Simulation summary

Ag1 Eu1 F1 Te1 (No. 129), -1.5% uniaxial strain along [110] | MACE-MPA-0 (machine-learned potential) | volume per atom: 22.6 Å³/atom
Ag2 Mg1 Se4 Zr1 (No. 82), +1.2% biaxial strain in the (001) plane | HSE06 | volume per atom: 27.9 Å³/atom
Hf1 Mg1 Pd2 (No. 225) | SevenNet-0 (machine-learned potential) | volume per atom: 17.4 Å³/atom
Ag1 Cr1 Pd2 (No. 123), at 16 GPa | PBEsol | volume per atom: 13.7 Å³/atom
Mo3 Nb1 Ta1 Ti1 (No. 8) | r²SCAN | volume per atom: 16.5 Å³/atom
In1 S2 Sb1 (No. 160) | rVV10 | volume per atom: 26.6 Å³/atom
Cu2GaAlSe4 (Aem2), +1.2% biaxial strain in the (001) plane | r²SCAN | volume per atom: 22.0 Å³/atom
PtAlO4 (I41md) | PET-OMAD-S (machine-learned potential) | volume per atom: 9.8 Å³/atom
As1 Au1 Sr1 (No. 194) | TPSS | volume per atom: 25.0 Å³/atom
Pd1 Si1 V1 (No. 62) | PBEsol | volume per atom: 13.6 Å³/atom
Pt1 Ru9 (No. 187) | r²SCAN | volume per atom: 13.7 Å³/atom
Y2As (P4/nmm) | HSE06 | volume per atom: 24.7 Å³/atom
Fe1 Hg2 Se1 Te2 (No. 12) | PBEsol (remark: doubtful: the cells may differ in a second way, such as a distortion that only some of them made, so their differences needn't come from the stated change) | volume per atom: 24.2 Å³/atom
Ag7Al3 (C2/m) | r²SCAN | volume per atom: 16.5 Å³/atom
Cd2 Mg1 S1 Se2 (No. 164) | PET-OMAD-S (machine-learned potential) | volume per atom: 20.8 Å³/atom
Fe6CoNi5 (P2/m), at 3 GPa | EAM (force field) | volume per atom: 11.1 Å³/atom